Calculated properties

## Ti2Ni2CuAl5 (P4/mbm)
EAM (force field) results
remark: without LO-TO splitting
highest Γ-point phonon frequency: 331 1/cm

## (1 0 0) ZrTaC2 surface (P4/nmm), 8.0 Å thick film
MS1 results
DOS within ~0.2 eV of EF: 0.295 states/eV per atom

## Zr8NO2 (P-3m1)
HSE03 results
DOS within ~0.4 eV of EF: 0.632 states/eV per atom

## HfTiSe2Te2 (P3m1), I_Te (site 2 of 4), on 1 of 12 sublattice sites
HSE06+D3(BJ) results
DOS within ~0.4 eV of EF: 0.318 states/eV per atom